Crystal & Theory & Remark & Log10 of the backward rate constant in s⁻¹ (300 °C, per site at unit coverages) \\
\hline
reaction HI* + O* → OH* + I* on Si-terminated hexagonal MoSi2(10-11) & harmonic transition-state theory on RPBE//rev-vdW-DF2 & the surface itself rearranges & 3.7 \\